According to hybrid DFT (HSE06), a Si vacancy with added 2 H near the interface of SiO2 on the polar faces of 4H-SiC (0.7 Å into the 4H-SiC from interface 1, the Si face, (0001), of 4H-SiC against SiO2) (remark: one site in one model; the passivant doesn't stay bonded at the defect; the defect moves or rebonds away from this site; its depth differs with its charge) has a net spin moment, q = +2 of 0.00 Bohr magnetons.
At the hybrid DFT (HSE06) level, interstitial O near the interface of Al2O3 on cation-terminated In0.5Ga0.5As(001) (6.0 Å into the In0.5Ga0.5As from interface 2, the lower cation-terminated (001) face of In0.5Ga0.5As against Al2O3, bonded to 1 As + 1 Ga + 1 In at charge +2, bonded to 2 Ga + 2 In at charge -2) (remark: one site in one model) shows a net spin moment, q = 0 of 0.00 Bohr magnetons, a d_min of the O atom (bond to As, q = 0) of 1.751 angstrom and an IAO charge on the oxygen atom (q = 0) of -0.82 e.
According to hybrid DFT (HSE06), substitutional carbon (C_O) with additional hydrogen near the a-SiO₂/a-InGaZnO₄ heterointerface (4.0 Å into the amorphous InGaZnO4 from interface 1) (remark: one site in one model; its depth differs with its charge) has a net spin moment, q = +4 of 1 Bohr magnetons and a largest atomic Hirshfeld spin population, on In, charge state +4 of 0.40 Bohr magnetons.